Calculated properties

2H-molybdenum disulfide (P6<sub>3</sub>/mmc, #194), Bi<sub>S</sub>
functional: DD-RSH-CAM
remark: this method missed its lab check on levels
classical barrier for electron capture by multiphonon emission at a center of charge 0: 3.25 eV